Calculated properties

Q: What does r2SCAN+rVV10 give for Bi1 Mg1 Tl1 (Pnma)?
A: The E-modulus is 39 GPa.

Q: What does r2SCAN+rVV10 give for F2 Na1 (P$\bar{1}$)?
A: The E-modulus is 34 GPa.